Within rev-vdW-DF2, S5Ta2 [C2/m] is found to have a ΔHf of -0.94 eV atom⁻¹.
Li3Pt4H12 [Im-3m] was studied in r2SCAN, where its ΔHf equals -0.30 eV atom⁻¹.